Computed values

r2SCAN+U predicts that tetratitanium heptoxide in P1, no. 1 has a hole mass (at 38° from the normal to the ac plane) of 16 m_e and a hole mass (at 13° from c) of 26 m_e. r2SCAN+rVV10 gives Cs3Cd2Br3Cl4 in Immm a hole mass (along b) of 0.78 m_e and a hole mass (along a) of 28 m_e.